DFT results

Within harmonic transition-state theory on RPBE//rev-vdW-DF2, the reaction AlH(Me-amd)* → Al(Me-amd)* + H* on Al/Rh-terminated RhAl(110) (Me-amd: N,N'-dimethylacetamidinate) is found to have a decadic logarithm of the forward rate coefficient in s⁻¹ at 200 °C of 12.9, a decadic logarithm of the forward rate coefficient in s⁻¹ at 300 °C of 12.9, a decadic logarithm of the forward rate coefficient in s⁻¹ at 400 °C of 13.0 and a log10 of the backward rate constant in site⁻¹ s⁻¹ at 300 °C and unit coverages of 12.6.
Within harmonic transition-state theory on optB88-vdW//rev-vdW-DF2, the reaction Ru(CH3NC(CH2)NCH3)(Me-amd)(CO)2* → Ru(Me-amd)(CO)2* + CH3NC(CH2)NCH3* on Ru(10-11) (Me-amd: N,N'-dimethylacetamidinate) (remark: the same calculation in rev-vdW-DF2 missed its lab check on barriers) is found to have a decadic logarithm of the forward rate coefficient in s⁻¹ at 200 °C of 7.4, a decadic logarithm of the forward rate coefficient in s⁻¹ at 300 °C of 8.4, a decadic logarithm of the forward rate coefficient in s⁻¹ at 400 °C of 9.2 and a log10 of the backward rate constant in site⁻¹ s⁻¹ at 300 °C and unit coverages of -0.6.
the reaction Ru(CH3C(O)CC(CH3)O)(acac)2* → Ru(acac)2* + CH3C(O)CC(CH3)O* on Ru/Si-terminated CsCl-type RuSi(110) (acac: acetylacetonate) was studied in harmonic transition-state theory on rev-vdW-DF2 (remark: this method missed its lab check on barriers), where its decadic logarithm of the forward rate coefficient in s⁻¹ at 200 °C equals 7.9, its decadic logarithm of the forward rate coefficient in s⁻¹ at 300 °C equals 8.8, its decadic logarithm of the forward rate coefficient in s⁻¹ at 400 °C equals 9.4 and its log10 of the backward rate constant in site⁻¹ s⁻¹ at 300 °C and unit coverages equals 5.4.
the elementary step CH₃CO* → CH₃C* + O* on CH₃C-precovered Rh(111) (6.0 CH₃C/nm²) (1.01 nm² cell) was studied in harmonic transition-state theory on RPBE//rev-vdW-DF2, where its decadic logarithm of the forward rate coefficient in s⁻¹ at 200 °C equals -7.4, its decadic logarithm of the forward rate coefficient in s⁻¹ at 300 °C equals -3.9, its decadic logarithm of the forward rate coefficient in s⁻¹ at 400 °C equals -1.4 and its log10 of the backward rate constant in site⁻¹ s⁻¹ at 300 °C and unit coverages equals -2.1.
Within harmonic transition-state theory on rev-vdW-DF2, the reaction Ir(CH2CHCH2)(CO)* → Ir(CH2CHCH2)* + CO* on Ir(111) (remark: this method missed its lab check on barriers) is found to have a decadic logarithm of the forward rate coefficient in s⁻¹ at 200 °C of 10.5, a decadic logarithm of the forward rate coefficient in s⁻¹ at 300 °C of 10.9, a decadic logarithm of the forward rate coefficient in s⁻¹ at 400 °C of 11.2 and a log10 of the backward rate constant in site⁻¹ s⁻¹ at 300 °C and unit coverages of 8.8.
Al(CH₃)₃* dissociation into Al(CH₃)₂* and CH₃* on the Al-terminated θ-CuAl₂(001) surface was studied in harmonic transition-state theory on RPBE//rev-vdW-DF2, where its decadic logarithm of the forward rate coefficient in s⁻¹ at 200 °C equals 8.4, its decadic logarithm of the forward rate coefficient in s⁻¹ at 300 °C equals 8.9, its decadic logarithm of the forward rate coefficient in s⁻¹ at 400 °C equals 9.3, its log10 of the backward rate constant in site⁻¹ s⁻¹ at 300 °C and unit coverages equals 8.3 and its log10 of the reactive sticking coefficient at 300 °C equals -7.0.
Within harmonic transition-state theory on RPBE//rev-vdW-DF2, the surface step SiIOC(CH₃)(CHC(CH₃)(O))* → SiOC(CH₃)(CHC(CH₃)(O))* + I* on the Si-terminated CoSi₂(111) surface is found to have a decadic logarithm of the forward rate coefficient in s⁻¹ at 200 °C of 5.6, a decadic logarithm of the forward rate coefficient in s⁻¹ at 300 °C of 6.8, a decadic logarithm of the forward rate coefficient in s⁻¹ at 400 °C of 7.6 and a log10 of the backward rate constant in site⁻¹ s⁻¹ at 300 °C and unit coverages of 0.0.
BCl₂(a) → BCl(a) + Cl(a) on the Ni(111) facet was studied in harmonic transition-state theory on r²SCAN+rVV10//rev-vdW-DF2 (remark: the same calculation in rev-vdW-DF2 missed its lab check on barriers), where its decadic logarithm of the forward rate coefficient in s⁻¹ at 200 °C equals 10.7, its decadic logarithm of the forward rate coefficient in s⁻¹ at 300 °C equals 11.0, its decadic logarithm of the forward rate coefficient in s⁻¹ at 400 °C equals 11.1 and its log10 of the backward rate constant in site⁻¹ s⁻¹ at 300 °C and unit coverages equals 2.8.